DFT results

splitting of chemisorbed Ir(CH2CHCCH2) into a iridium adatom and adsorbed CH2CHCCH2 on Ir(111) was studied in harmonic transition-state theory on RPBE//rev-vdW-DF2, where its log10 of the forward rate constant in s⁻¹ (200 °C) equals 4.3, its log10 of the forward rate constant in s⁻¹ (300 °C) equals 5.8, its log10 of the forward rate constant in s⁻¹ (400 °C) equals 6.7 and its log10 of the backward rate constant in s⁻¹ (300 °C, per site at unit coverages) equals 7.5. Within harmonic transition-state theory on r2SCAN+rVV10//rev-vdW-DF2, the reaction CF3CO* → CF2CO* + F* on Ru(0001) (remark: the same calculation in rev-vdW-DF2 missed its lab check on barriers) is found to have a log10 of the forward rate constant in s⁻¹ (200 °C) of 4.7, a log10 of the forward rate constant in s⁻¹ (300 °C) of 6.1, a log10 of the forward rate constant in s⁻¹ (400 °C) of 7.2 and a log10 of the backward rate constant in s⁻¹ (300 °C, per site at unit coverages) of 0.6. Within harmonic transition-state theory on optB88-vdW//rev-vdW-DF2, surface decomposition of Mo(OH)Cl4* to MoOCl4* + H* on the Si termination of tetragonal-phase MoSi2(112) (remark: the same calculation in rev-vdW-DF2 missed its lab check on barriers) is found to have a log10 of the forward rate constant in s⁻¹ (200 °C) of 2.2, a log10 of the forward rate constant in s⁻¹ (300 °C) of 4.2 and a log10 of the forward rate constant in s⁻¹ (400 °C) of 5.5. Within harmonic transition-state theory on r2SCAN+rVV10//rev-vdW-DF2, dissociation of adsorbed AlH2Cl into AlHCl* and H* on Al-terminated θ-CuAl2(001) (remark: the same calculation in rev-vdW-DF2 missed its lab check on barriers) is found to have a log10 of the forward rate constant in s⁻¹ (200 °C) of 6.9, a log10 of the forward rate constant in s⁻¹ (300 °C) of 8.0, a log10 of the forward rate constant in s⁻¹ (400 °C) of 8.7, a log10 of the backward rate constant in s⁻¹ (300 °C, per site at unit coverages) of 10.5 and a log10 of the reaction probability per collision from the gas (300 °C) of 0.0. Within harmonic transition-state theory on RPBE//rev-vdW-DF2, BH3* → BH2* + H* on Rh(111) precovered with 4.0 Cl/nm² (cell cross-section 1.01 nm^2) is found to have a log10 of the forward rate constant in s⁻¹ (200 °C) of 12.7, a log10 of the forward rate constant in s⁻¹ (300 °C) of 12.9, a log10 of the forward rate constant in s⁻¹ (400 °C) of 13.0 and a log10 of the backward rate constant in s⁻¹ (300 °C, per site at unit coverages) of 12.2. Within harmonic transition-state theory on rev-vdW-DF2, the reaction NiCp2* → Ni(cyclo[CCHCHCHCH])(Cp)* + H* on Ni-terminated δ-Ni2Si(100) (axes b < a < c) (remark: this method missed its lab check on barriers) is found to have a log10 of the forward rate constant in s⁻¹ (200 °C) of 4.0, a log10 of the forward rate constant in s⁻¹ (300 °C) of 5.6, a log10 of the forward rate constant in s⁻¹ (400 °C) of 6.8, a log10 of the backward rate constant in s⁻¹ (300 °C, per site at unit coverages) of -15.5 and a log10 of the reaction probability per collision from the gas (300 °C) of 0.0. the reaction AlH2I* → AlH2* + I* on Mo(110) was studied in harmonic transition-state theory on rev-vdW-DF2 (remark: this method missed its lab check on barriers; a bond is so stretched that an adsorbate may be little more than its pieces), where its log10 of the forward rate constant in s⁻¹ (200 °C) equals 11.8, its log10 of the forward rate constant in s⁻¹ (300 °C) equals 11.9 and its log10 of the forward rate constant in s⁻¹ (400 °C) equals 11.9. Within harmonic transition-state theory on rev-vdW-DF2, the surface reaction RuF5(ads) + AlH2(ads) → RuF4(ads) + AlH2F(ads) on Al-terminated RuAl(100) (remark: this method missed its lab check on barriers) is found to have a log10 of the forward rate constant in s⁻¹ (200 °C, per site at unit coverages) of 4.0, a log10 of the forward rate constant in s⁻¹ (300 °C, per site at unit coverages) of 5.7, a log10 of the forward rate constant in s⁻¹ (400 °C, per site at unit coverages) of 6.8 and a log10 of the backward rate constant in s⁻¹ (300 °C, per site at unit coverages) of -12.8. the decomposition of surface-bound SiHN(CH3)2 to surface-bound N(CH3)2 and SiH on silicon-terminated Mo3Si(110) was studied in harmonic transition-state theory on RPBE//rev-vdW-DF2, where its log10 of the forward rate constant in s⁻¹ (200 °C) equals 9.8, its log10 of the forward rate constant in s⁻¹ (300 °C) equals 10.6, its log10 of the forward rate constant in s⁻¹ (400 °C) equals 11.1 and its log10 of the backward rate constant in s⁻¹ (300 °C, per site at unit coverages) equals 11.1. Within harmonic transition-state theory on RPBE//rev-vdW-DF2, CHC(O)CH2O* + O* → CHC(O)CHO* + OH* on Cu(111) is found to have a log10 of the forward rate constant in s⁻¹ (200 °C, per site at unit coverages) of 2.9, a log10 of the forward rate constant in s⁻¹ (300 °C, per site at unit coverages) of 4.7, a log10 of the forward rate constant in s⁻¹ (400 °C, per site at unit coverages) of 6.0 and a log10 of the backward rate constant in s⁻¹ (300 °C, per site at unit coverages) of -4.7. the reaction Hf(NH)Br2* → HfBr2* + NH* on Hf/N-terminated HfN(100) was studied in harmonic transition-state theory on rev-vdW-DF2 (remark: this method missed its lab check on barriers; the program warned about an electronic state), where its log10 of the forward rate constant in s⁻¹ (200 °C) equals -9.4, its log10 of the forward rate constant in s⁻¹ (300 °C) equals -5.4, its log10 of the forward rate constant in s⁻¹ (400 °C) equals -2.7 and its log10 of the backward rate constant in s⁻¹ (300 °C, per site at unit coverages) equals 7.8. CH2NH* dissociation into CH2* and NH* on Pt(111) was studied in harmonic transition-state theory on rev-vdW-DF2 (remark: this method missed its lab check on barriers), where its log10 of the forward rate constant in s⁻¹ (200 °C) equals -4.4, its log10 of the forward rate constant in s⁻¹ (300 °C) equals -1.2, its log10 of the forward rate constant in s⁻¹ (400 °C) equals 1.0, its log10 of the backward rate constant in s⁻¹ (300 °C, per site at unit coverages) equals -1.3 and its log10 of the reaction probability per collision from the gas (300 °C) equals -6.3. Within harmonic transition-state theory on r2SCAN+rVV10//rev-vdW-DF2, the reaction SiN(CH3)2* + H* → HN(CH3)2* + Si* on Si/Ti-terminated C54-TiSi2(131) (axes a < b < c) (remark: the same calculation in rev-vdW-DF2 missed its lab check on barriers) is found to have a log10 of the forward rate constant in s⁻¹ (200 °C, per site at unit coverages) of 1.7, a log10 of the forward rate constant in s⁻¹ (300 °C, per site at unit coverages) of 3.9, a log10 of the forward rate constant in s⁻¹ (400 °C, per site at unit coverages) of 5.4 and a log10 of the backward rate constant in s⁻¹ (300 °C, per site at unit coverages) of 2.3. the reaction AlH2(Cp)* → AlH(Cp)* + H* on Al-terminated Al3Ti(110) was studied in harmonic transition-state theory on RPBE//rev-vdW-DF2, where its log10 of the forward rate constant in s⁻¹ (200 °C) equals 9.1, its log10 of the forward rate constant in s⁻¹ (300 °C) equals 10.0, its log10 of the forward rate constant in s⁻¹ (400 °C) equals 10.5, its log10 of the backward rate constant in s⁻¹ (300 °C, per site at unit coverages) equals 10.9 and its log10 of the reaction probability per collision from the gas (300 °C) equals 0.0. the reaction SiN(CH3)2* → N(CH3)2* + Si* on Si-terminated ZrSi2(021) (axes c < a < b) was studied in harmonic transition-state theory on r2SCAN+rVV10//rev-vdW-DF2 (remark: the same calculation in rev-vdW-DF2 missed its lab check on barriers), where its log10 of the forward rate constant in s⁻¹ (200 °C) equals 0.7, its log10 of the forward rate constant in s⁻¹ (300 °C) equals 2.6, its log10 of the forward rate constant in s⁻¹ (400 °C) equals 3.9 and its log10 of the backward rate constant in s⁻¹ (300 °C, per site at unit coverages) equals 0.6. the reaction CH3CH(CH3)OH* → CH3CH(CH3)O* + H* on Al-terminated γ-TiAl(110) was studied in harmonic transition-state theory on optB88-vdW//rev-vdW-DF2 (remark: the same calculation in rev-vdW-DF2 missed its lab check on barriers), where its log10 of the forward rate constant in s⁻¹ (200 °C) equals 10.7, its log10 of the forward rate constant in s⁻¹ (300 °C) equals 11.1, its log10 of the forward rate constant in s⁻¹ (400 °C) equals 11.4, its log10 of the backward rate constant in s⁻¹ (300 °C, per site at unit coverages) equals -0.6 and its log10 of the reaction probability per collision from the gas (300 °C) equals 0.0. H atom transfer from adsorbed CH3C(CH2)NCH to the Si-terminated CoSi2(111) surface, leaving CH2C(CH2)NCH* was studied in harmonic transition-state theory on optB88-vdW//rev-vdW-DF2 (remark: the same calculation in rev-vdW-DF2 missed its lab check on barriers), where its log10 of the forward rate constant in s⁻¹ (200 °C) equals 2.1, its log10 of the forward rate constant in s⁻¹ (300 °C) equals 3.8, its log10 of the forward rate constant in s⁻¹ (400 °C) equals 5.0 and its log10 of the backward rate constant in s⁻¹ (300 °C, per site at unit coverages) equals 5.6. surface decomposition of SiI2* to SiI* + I* on the Si termination of tetragonal-phase WSi2(112) was studied in harmonic transition-state theory on RPBE//rev-vdW-DF2 (remark: a pose with a barely broken bond is lower; the saddle is mainly another motion than the bond's breaking), where its log10 of the forward rate constant in s⁻¹ (200 °C) equals 11.6, its log10 of the forward rate constant in s⁻¹ (300 °C) equals 11.7 and its log10 of the forward rate constant in s⁻¹ (400 °C) equals 11.8. Within harmonic transition-state theory on r2SCAN+rVV10//rev-vdW-DF2, the formation of CH3C(CH3)CH3* and NH2* from (CH3)3CNH2* on the Mo/N-terminated (001) facet of β-phase Mo2N (remark: the same calculation in rev-vdW-DF2 missed its lab check on barriers) is found to have a log10 of the forward rate constant in s⁻¹ (200 °C) of 0.1, a log10 of the forward rate constant in s⁻¹ (300 °C) of 2.4, a log10 of the forward rate constant in s⁻¹ (400 °C) of 4.0, a log10 of the backward rate constant in s⁻¹ (300 °C, per site at unit coverages) of -2.0 and a log10 of the reaction probability per collision from the gas (300 °C) of -0.4. the reaction CCHNHC* → CCHNC* + H* on Ni(111) was studied in harmonic transition-state theory on rev-vdW-DF2 (remark: this method missed its lab check on barriers), where its log10 of the forward rate constant in s⁻¹ (200 °C) equals -0.5, its log10 of the forward rate constant in s⁻¹ (300 °C) equals 1.9, its log10 of the forward rate constant in s⁻¹ (400 °C) equals 3.6 and its log10 of the backward rate constant in s⁻¹ (300 °C, per site at unit coverages) equals 1.1. H atom transfer from adsorbed SiH4 to the Si-terminated NbSi2(10-12) surface, leaving SiH3* was studied in harmonic transition-state theory on r2SCAN+rVV10//rev-vdW-DF2 (remark: the same calculation in rev-vdW-DF2 missed its lab check on barriers), where its log10 of the forward rate constant in s⁻¹ (200 °C) equals 13.0, its log10 of the forward rate constant in s⁻¹ (300 °C) equals 13.1, its log10 of the forward rate constant in s⁻¹ (400 °C) equals 13.1, its log10 of the backward rate constant in s⁻¹ (300 °C, per site at unit coverages) equals 7.6 and its log10 of the reaction probability per collision from the gas (300 °C) equals 0.0. the ring opening of cyclic C6* to a C6* chain on the Al-terminated Al3Ta(110) surface (chain-C6: a chain of bare carbon atoms, ring-C6: a ring of bare carbon atoms) was studied in harmonic transition-state theory on RPBE//rev-vdW-DF2 (remark: the surface itself rearranges), where its log10 of the forward rate constant in s⁻¹ (200 °C) equals 8.7, its log10 of the forward rate constant in s⁻¹ (300 °C) equals 9.6, its log10 of the forward rate constant in s⁻¹ (400 °C) equals 10.2 and its log10 of the backward rate constant in s⁻¹ (300 °C) equals -3.5. the reaction AlH(CH3)2* + IrF6* → AlH(CH3)2F* + IrF5* on the Al/Ir-terminated IrAl(110) surface was studied in harmonic transition-state theory on RPBE//rev-vdW-DF2 (remark: a bond is so stretched that an adsorbate may be little more than its pieces; the surface itself rearranges; the barrier may be far too high, as the path may not begin at the reactant's lowest pose; the saddle is mainly another motion than the bond's breaking; further bonds break past the saddle), where its log10 of the forward rate constant in s⁻¹ (200 °C, per site at unit coverages) equals 5.3, its log10 of the forward rate constant in s⁻¹ (300 °C, per site at unit coverages) equals 6.5 and its log10 of the forward rate constant in s⁻¹ (400 °C, per site at unit coverages) equals 7.4.